Simulation summary

r2SCAN+rVV10 with PBEsol's Born charges and ε∞ predicts that Ruddlesden-Popper-type Sr4Ti3O10 ((001) film at -3% biaxial strain, space group Cmce, the ideal Ruddlesden-Popper cell's axes a ≤ b, single domain at 0 K and fixed strain) (remark: this method missed its lab check; the Ruddlesden-Popper cell can't hold tilts that may lower it) has an average static dielectric constant of 63.2, an out-of-plane static κ of 63.1, a static dielectric constant ε_0 in the a direction of 63.2, a static permittivity ε_b of 63.2 and a static permittivity ε_c of 63.1.
r2SCAN+rVV10 with PBEsol's Born charges and ε∞ gives perovskite CaTiO3 with 1 Ti for Ca and 1 Ca vacancy in 8 formula units (lowest arrangement found, stress-free, space group Pmm2, pseudocubic axes a ≤ b ≤ c, single domain at 0 K and fixed strain) (remark: this method missed its lab check; the cell is polar, so this may be a frozen ferroelectric's response; r2SCAN+rVV10 overestimates undoped CaTiO3's permittivity) an average static dielectric constant of 81.5, a static dielectric constant ε_0 in the a direction of 107, a static permittivity ε_b of 108 and a static permittivity ε_c of 28.9.
r2SCAN+rVV10 with PBEsol's Born charges and ε∞ gives a rutile-type TiO2–ZrO2 superlattice with (001) interfaces (5 and 1 cation planes in turn, stress-free, space group Cmcm, the ideal rutile cell's axes a ≤ b, single domain at 0 K and fixed strain) (remark: this method missed its lab check; the rutile cell can't hold a distortion that may lower it; a very soft mode makes the permittivity uncertain normal to the layers; functionals disagree over twofold along one direction; undoped rutile TiO2 comes out much too soft) an average static dielectric constant of 267, a total (electronic + ionic) out-of-plane dielectric constant of 590, a static dielectric constant ε_0 in the a direction of 105, a static permittivity ε_b of 105 and a static permittivity ε_c of 590.
r2SCAN+rVV10 predicts that aluminum-doped HfO2, monoclinic P21/c polymorph, 6.25% cation-site substitution, 1.56% of O sites vacant as compensation (clamped to the polar phase's (001) plane at -3% biaxial strain, in its own lowest orientation, one quasi-random Hf30Al2O63 cell) (remark: not checked against measurements) has a ⟨ε^S⟩, static relative permittivity of 16.5, a static permittivity normal to the film at fixed strain, with its long axis along the film's normal and its twofold axis in the film's plane of 14.5, a direction-averaged optical permittivity of 4.54, a lowest principal static dielectric constant at constant strain of 13.9, an intermediate principal static dielectric constant at constant strain of 17.2 and a largest principal static relative permittivity ε^S of 18.5.
DFT (r2SCAN) gives monoclinic (P21/c) HfO2 with Ca on 3.12% of the cation sites and compensating vacancies on 1.56% of the O sites (clamped to the polar phase's (001) plane at +2% biaxial strain, in its own lowest orientation, one quasi-random Hf31CaO63 cell) (remark: not checked against measurements) a ⟨ε^S⟩, static relative permittivity of 17.5, an out-of-plane static dielectric constant at constant strain, long and twofold axes lying in the film plane of 19.6, a direction-averaged optical permittivity of 4.48, a lowest principal static dielectric constant at constant strain of 14.8, an intermediate principal static dielectric constant at constant strain of 17.9 and a largest principal static relative permittivity ε^S of 19.7.
DFT (r2SCAN) gives Ti-substituted Hf0.5Zr0.5O2 (monoclinic, P21/c) with a Ti cation fraction of 6.25% (clamped to the polar phase's (111) plane at +1% biaxial strain, in its own lowest orientation, one quasi-random Hf15Zr15Ti2O64 cell) (remark: not checked against measurements) a ⟨ε^S⟩, static relative permittivity of 21.6, a static κ normal to the film at fixed strain, with the long axis about 55° and the 2-fold axis about 55° off the film normal and the normal in the obtuse angle of 23.2, a direction-averaged optical permittivity of 5.00, a lowest principal static dielectric constant at constant strain of 17.7, an intermediate principal static dielectric constant at constant strain of 23.1 and a largest principal static relative permittivity ε^S of 24.0.
DFT (r2SCAN) predicts that orthorhombic Pca2₁ Hf0.5Zr0.5O2 ((111) film at +1% biaxial strain, one quasi-random Hf16Zr16O64 cell) (remark: not checked against measurements) has a ⟨ε^S⟩, static relative permittivity of 24.8, an out-of-plane static dielectric constant at fixed strain of 24.0, a direction-averaged optical permittivity of 4.87, a static dielectric constant for E ∥ a (long axis), clamped cell of 21.1, a low-frequency dielectric constant along [010], clamped cell of 27.2 and a static dielectric tensor component ε_33 at fixed strain, with 3 along the polar axis c of 26.0.
DFT (r2SCAN) predicts that strontium-doped HfO2, monoclinic P21/c polymorph, 3.12% cation-site substitution, 1.56% of O sites vacant as compensation (clamped to the polar phase's (001) plane at -3% biaxial strain, in its own lowest orientation, one quasi-random Hf31SrO63 cell) (remark: not checked against measurements) has a ⟨ε^S⟩, static relative permittivity of 16.9, a static permittivity normal to the film at fixed strain, with its long axis along the film's normal and its twofold axis in the film's plane of 14.9, a direction-averaged optical permittivity of 4.55, a lowest principal static dielectric constant at constant strain of 14.4, an intermediate principal static dielectric constant at constant strain of 17.8 and a largest principal static relative permittivity ε^S of 18.5.
DFT (LDA) gives vacancy-compensated Er-doped Pca2₁ Hf0.5Zr0.5O2, Er on 6.25% of cation sites and vacancies on 1.56% of O sites ((001) film at -2% biaxial strain, one quasi-random Hf15Zr15Er2O63 cell) (remark: not checked against measurements) a ⟨ε^S⟩, static relative permittivity of 21.8, an out-of-plane static dielectric constant at fixed strain of 24.1, a direction-averaged optical permittivity of 5.26, a static dielectric constant for E ∥ a (long axis), clamped cell of 18.7, a low-frequency dielectric constant along [010], clamped cell of 22.5 and a static dielectric tensor component ε_33 at fixed strain, with 3 along the polar axis c of 24.1.
DFT (PBEsol) gives Hf-substituted anatase TiO2 (1 Hf on Ti sites per 8 formula units) ((101) film at -2% biaxial strain, space group Cm, the ideal anatase cell's axes, single domain at 0 K and fixed strain) (remark: the same calculation in r2SCAN+rVV10 missed its lab check; the cell is polar, so this may be a frozen ferroelectric's response) an average static dielectric constant of 47.5, an out-of-plane static κ of 73.6, a static dielectric constant ε_0 in the a direction of 70.8, a static permittivity ε_b of 45.3 and a static permittivity ε_c of 26.3.
DFT (PBEsol) predicts that polar orthorhombic (Pca21) Hf0.5Zr0.5O2 with Sr on 3.12% of the cation sites and compensating vacancies on 1.56% of the O sites ((111) film at -3% biaxial strain, one quasi-random Zr16Hf15SrO63 cell) (remark: not checked against measurements) has a ⟨ε^S⟩, static relative permittivity of 23.7, an out-of-plane static dielectric constant at fixed strain of 25.8, a direction-averaged optical permittivity of 5.29, a static dielectric constant for E ∥ a (long axis), clamped cell of 20.0, a low-frequency dielectric constant along [010], clamped cell of 24.1 and a static dielectric tensor component ε_33 at fixed strain, with 3 along the polar axis c of 26.9.
DFT (LDA) gives monoclinic (P21/c) HfO2 with Si on 12.5% of the cation sites (stress-free, one quasi-random Hf28Si4O64 cell) (remark: the monoclinic phase is strongly distorted) a ⟨ε^S⟩, static relative permittivity of 17.9, a lowest principal static dielectric constant at constant strain of 15.1, an intermediate principal static dielectric constant at constant strain of 18.5 and a largest principal static relative permittivity ε^S of 20.2.
DFT (LDA) predicts that HfO2 in the tetragonal P42/nmc structure with Gd replacing 6.25% of the cations, charge-balanced by vacancies on 1.56% of the O sites (clamped to the polar phase's (111) plane at +3% biaxial strain, in its own lowest orientation, one quasi-random Hf30Gd2O63 cell) (remark: the same calculation in r2SCAN+rVV10 missed its lab check; the tetragonal cell is distorted, and is tetragonal only on average) has a ⟨ε^S⟩, static relative permittivity of 26.5, a static ε_zz at fixed strain, z along the film normal and the fourfold axis at about 55° to z of 22.2, a lowest principal static dielectric constant at constant strain of 20.0, an intermediate principal static dielectric constant at constant strain of 26.4 and a largest principal static relative permittivity ε^S of 33.0.
r2SCAN+rVV10 with PBEsol's Born charges and ε∞ predicts that Ga/Cl co-substituted anatase TiO2 with 1 Ga on the Ti sublattice and 1 Cl on the O sublattice per 8 f.u. (lowest arrangement found, stress-free, space group P1, the ideal anatase cell's axes a ≤ b, single domain at 0 K and fixed strain) (remark: this method missed its lab check) has an average static dielectric constant of 21.9, a static dielectric constant ε_0 in the a direction of 28.0, a static permittivity ε_b of 17.2 and a static permittivity ε_c of 20.6.
hybrid DFT (HSE06) predicts that vacancy-compensated Lu-doped Pca2₁ ZrO2, Lu on 6.25% of cation sites and vacancies on 1.56% of O sites (stress-free, one quasi-random Zr30Lu2O63 cell) has a ⟨ε^S⟩, static relative permittivity of 24.7, a static dielectric constant for E ∥ a (long axis), clamped cell of 20.7, a low-frequency dielectric constant along [010], clamped cell of 26.0 and a static dielectric tensor component ε_33 at fixed strain, with 3 along the polar axis c of 27.3.
DFT (PBEsol) gives lanthanum-doped ZrO2, monoclinic P21/c polymorph, 12.5% cation-site substitution, 3.12% of O sites vacant as compensation (clamped to the polar phase's (111) plane at +2% biaxial strain, in its own lowest orientation, one quasi-random Zr28La4O62 cell) (remark: not checked against measurements) a ⟨ε^S⟩, static relative permittivity of 23.5, a static κ normal to the film at fixed strain, with the long axis about 55° and the 2-fold axis about 55° off the film normal and the normal in the obtuse angle of 23.5, a direction-averaged optical permittivity of 5.33, a lowest principal static dielectric constant at constant strain of 20.8, an intermediate principal static dielectric constant at constant strain of 23.7 and a largest principal static relative permittivity ε^S of 25.9.
DFT (PBEsol) predicts that r-TiO2 (rutile phase) ((100) film strained 50% of the way to the lattice of IrO2, space group Pnn2, the ideal rutile cell's axes, single domain at 0 K and fixed strain) (remark: the same calculation in r2SCAN+rVV10 missed its lab check; functionals give different space groups; the cell is polar, so this may be a frozen ferroelectric's response; undoped rutile TiO2 comes out much too soft) has an average static dielectric constant of 116, an out-of-plane static κ of 130, a static dielectric constant ε_0 in the a direction of 130, a static permittivity ε_b of 123 and a static permittivity ε_c of 94.7.
DFT (LDA) gives calcium-doped Hf0.5Zr0.5O2, monoclinic P21/c polymorph, 3.12% cation-site substitution, 1.56% of O sites vacant as compensation (clamped to the polar phase's (001) plane at -1% biaxial strain, in its own lowest orientation, one quasi-random Zr16Hf15CaO63 cell) (remark: not checked against measurements) a ⟨ε^S⟩, static relative permittivity of 17.7, a static permittivity normal to the film at fixed strain, with its long axis along the film's normal and its twofold axis in the film's plane of 15.0, a direction-averaged optical permittivity of 5.10, a lowest principal static dielectric constant at constant strain of 14.8, an intermediate principal static dielectric constant at constant strain of 18.8 and a largest principal static relative permittivity ε^S of 19.6.
r2SCAN+rVV10 with PBEsol's Born charges and ε∞ predicts that a rutile-type TiO2–HfO2 superlattice with (001) interfaces (5 and 1 cation planes in turn, stress-free, space group C2/m, the ideal rutile cell's axes a ≤ b, single domain at 0 K and fixed strain) (remark: this method missed its lab check; the rutile cell can't hold a distortion that may lower it; a very soft mode makes the permittivity uncertain normal to the layers; undoped rutile TiO2 comes out much too soft) has an average static dielectric constant of 420, a total (electronic + ionic) out-of-plane dielectric constant of 500, a static dielectric constant ε_0 in the a direction of 378, a static permittivity ε_b of 378 and a static permittivity ε_c of 500.
DFT (LDA) predicts that monoclinic (P21/c) ZrO2 with Sr on 3.12% of the cation sites and compensating vacancies on 1.56% of the O sites (clamped to the polar phase's (111) plane at +2% biaxial strain, in its own lowest orientation, one quasi-random Zr31SrO63 cell) (remark: not checked against measurements) has a ⟨ε^S⟩, static relative permittivity of 20.7, a static κ normal to the film at fixed strain, with the long axis about 55° and the 2-fold axis about 55° off the film normal and the normal in the obtuse angle of 21.5, a direction-averaged optical permittivity of 5.40, a lowest principal static dielectric constant at constant strain of 17.9, an intermediate principal static dielectric constant at constant strain of 21.7 and a largest principal static relative permittivity ε^S of 22.6.
DFT (PBEsol) gives Y- and Ta-codoped o-ZrO2 (Pca2₁), Y at 6.25% and Ta at 6.25% of the cation sublattice (stress-free, one quasi-random Zr28Y2Ta2O64 cell) a ⟨ε^S⟩, static relative permittivity of 26.7, a static dielectric constant for E ∥ a (long axis), clamped cell of 23.0, a low-frequency dielectric constant along [010], clamped cell of 29.5 and a static dielectric tensor component ε_33 at fixed strain, with 3 along the polar axis c of 27.7.
r2SCAN+rVV10 predicts that o-Hf0.5Zr0.5O2 (Pca2₁, polar) with 1.56% of O sites vacant and uncompensated ((111) film at -2% biaxial strain, one quasi-random Hf16Zr16O63 cell) (remark: not checked against measurements) has a ⟨ε^S⟩, static relative permittivity of 21.9, an out-of-plane static dielectric constant at fixed strain of 23.3, a direction-averaged optical permittivity of 5.10, a static dielectric constant for E ∥ a (long axis), clamped cell of 19.1, a low-frequency dielectric constant along [010], clamped cell of 23.1 and a static dielectric tensor component ε_33 at fixed strain, with 3 along the polar axis c of 23.3.
DFT (PBEsol) gives perovskite BaTiO3:Ca (5 Ca_Ba per 8 f.u.) (one quasi-random cell, stress-free, space group Pmm2, pseudocubic axes a ≤ b ≤ c, single domain at 0 K and fixed strain) (remark: the same calculation in r2SCAN+rVV10 missed its lab check; the perovskite cell's tilts and polarity may come from its cation order; the cell is polar, so this may be a frozen ferroelectric's response) an average static dielectric constant of 118, a static dielectric constant ε_0 in the a direction of 171, a static permittivity ε_b of 152 and a static permittivity ε_c of 29.5.
r2SCAN+rVV10 with PBEsol's Born charges and ε∞ gives rutile-type TiO2 with 1 substitutional Mg on the Ti sublattice and 1 vacancy on the O sublattice per 16-formula-unit cell (lowest arrangement found, stress-free, space group Cm, the ideal rutile cell's axes a ≤ b, single domain at 0 K and fixed strain) (remark: this method missed its lab check; the cell is polar, so this may be a frozen ferroelectric's response; undoped rutile TiO2 comes out much too soft) an average static dielectric constant of 245, a static dielectric constant ε_0 in the a direction of 187, a static permittivity ε_b of 187 and a static permittivity ε_c of 362.